## ε-Fe2N(11-21) surface
r2SCAN meta-GGA results
specific surface energy: 1.14 J/m2

## MgAl2O4 (I-42m), (110) surface
r2SCAN meta-GGA results
remark: may be polar
specific surface energy: 2.54 J/m2
measured: MgAl2O4 (spinel, Fd-3m): mean surface energy 1.8 J/m² (surface enthalpy, average over faces, derived indirectly, oxide melt solution calorimetry)

## Cs4Sb2IBrCl10(101) surface (No. 99), same facet, different termination
r2SCAN meta-GGA results
specific surface energy: 0.13 J/m2

## Rb2HgP(41-50) surface (No. 194)
r2SCAN+rVV10 results
specific surface energy: 0.34 J/m2

## PaNiSn(100) surface (No. 216)
r2SCAN meta-GGA results
specific surface energy: 1.45 J/m2

## AuCd (P213), (210) surface
r2SCAN meta-GGA results
specific surface energy: 0.81 J/m2

## FeO(112) surface (No. 131)
r2SCAN meta-GGA results
specific surface energy: 0.64 J/m2

## YFeGeSi (Cmcm), (061) surface
r2SCAN meta-GGA results
specific surface energy: 1.00 J/m2

## AgNiO3(01-12) surface (No. 148)
r2SCAN meta-GGA results
specific surface energy: 0.87 J/m2

## Ba2As(102) surface (No. 139)
r2SCAN+rVV10 results
specific surface energy: 0.49 J/m2

## NaZnBi(301) surface (No. 62)
r2SCAN+rVV10 results
specific surface energy: 0.50 J/m2

## Mg2SiO4 (Imma), (110) surface
r2SCAN meta-GGA results
specific surface energy: 0.87 J/m2